Calculated properties

Within r2SCAN molecular dynamics, the recoil ejection of F from the surface of F-modified Al(110) (13.3 F nm⁻² added to the bare surface) (9.392 eV primary knock-on atom F in the topmost position, 1 F–Al bond to the slab, directed along the normal toward vacuum, 0.90 nm² cell, 0 K, one simulation) is found to have a sphere-integrated magnetic moment on the F after 59.7 fs of 0.43 Bohr magnetons. The recoil ejection of F from the surface of F-modified Mo(110) (14.3 F nm⁻² added to the bare surface) (5.598 eV F recoil perpendicular to and away from the surface, outermost site, 2 F–Mo surface bonds, cell area 0.84 nm², 0 K, one run) was studied in r2SCAN molecular dynamics, where its sphere-integrated magnetic moment on the F after 7.41 fs equals 0.00 Bohr magnetons, its sphere-integrated magnetic moment on the F after 16.27 fs equals 0.00 Bohr magnetons, its sphere-integrated magnetic moment on the F after 25.51 fs equals 0.00 Bohr magnetons, its sphere-integrated magnetic moment on the F after 39.66 fs equals 0.48 Bohr magnetons and its sphere-integrated magnetic moment on the F after 56.27 fs equals 0.52 Bohr magnetons.